Calculated properties

spin-polarised G0W0@r2SCAN (with PBEsol+U's spin-orbit coupling added) run on MnAgO2 in C2/m, start: r²SCAN finished: G0W0 quasiparticle band gap including spin-orbit coupling (r2SCAN starting point) = 1.72 eV, conduction band edge spin splitting (r2SCAN+G0W0 with SOC) = 0.00 eV, E(lowest empty d) − E_CBM (G₀W₀/r²SCAN + SOC) = 0.00 eV